Simulation summary

crystal, system, functional, remark, Sn 3d XPS chemical shift relative to the defect-free host [eV]
tetragonal rutile O2Sn, "O(i) center, charge 0, atom: Sn with 7 O at 2.01 to 2.20 Å, 2.2 Å from the defect", PBEsol ΔSCF on r2SCAN geometries, "such values missed their lab check, which had only other elements", 0.16